Within PBEsol, Ta2VC3 (#164) is found to have a mean density of states in a window of roughly ±0.2 eV centred on E_F of 0.400 states/eV per atom.
Within HSE06, Na3H6TaO7 (#146) is found to have a theoretical direct gap E_g,dir of 6.272 eV.
Within PBE, InGa2P3 (#119) is found to have a harmonic mean of the directional hole effective masses of 0.190 m_e.
Within rVV10, Ge2TeSe (#26) is found to have a volume of 27.7 Å^3/atom.
InAlO3 (#161) (biaxially strained by +3% in the (11-20) plane) was studied in PBEsol, where its volume equals 10.7 Å^3/atom.
InGaAl2N4 (#111) was studied in PBEsol, where its harmonic mean of the directional hole effective masses equals 0.482 m_e.
MgZnO2 (#156) (biaxially strained by +1% in the (0001) plane) was studied in WC, where its electron effective mass m* equals 0.24 m_e.
Within LAK, an ultrathin sheet of BiSb3S3Te3 is found to have a theoretical direct gap E_g,dir of 1.223 eV.
Within LDA, Ag2VNbO6 (Fm-3m) (on the lattice of Na2VNbO6) is found to have an electron effective mass m* of 0.25 m_e.
B1 InN was studied in CHGNet 0.3.0 (machine-learned potential), where its bulk modulus B equals 99 GPa. Experiment gives it a bulk modulus of 170 GPa (rocksalt).
Al4SnO8 (#12) (biaxially strained by -0.75% in the (001) plane) was studied in PBEsol, where its lattice parameter a equals 11.58 Å, its b equals 2.986 Å, its lattice parameter c equals 9.403 Å, its density equals 4.309 g/cm³, its mean nearest-neighbour distance equals 1.822 Å and its minimum first-shell distance around Al equals 1.755 Å.
Within PBEsol, LaGaAs (I-4m2) (-3% biaxial strain in the (100) plane) is found to have a mean density of states in a window of roughly ±0.2 eV centred on E_F of 0.343 states/eV per atom and an average of the two in-plane principal stresses (tension taken as positive) of -2.981 GPa.
Within PBEsol, LiGdSe2 (#166) is found to have a lattice parameter a of 4.056 Å, a lattice parameter c of 19.11 Å, a density of 5.893 g/cm³ and a mean nearest-neighbour distance of 2.820 Å.
Cu2TlInSe4 (#82) (+1.2% uniaxial strain parallel to [001]) was studied in PET-OMAD-S (machine-learned potential), where its E_strained − E_unstrained equals 0.319 meV per atom and its uniaxial stress (tension positive) equals 0.362 GPa.
Within GW (G0W0 from PBE), vacancy-ordered double perovskite Rb2SnBr6 (#225) (under 4 GPa pressure) is found to have a theoretical bandgap of 2.30 eV.
Within EAM (force field), WMo2 (Fmmm) (-1% uniaxial strain along [010]) is found to have a volume of 15.7 Å^3/atom.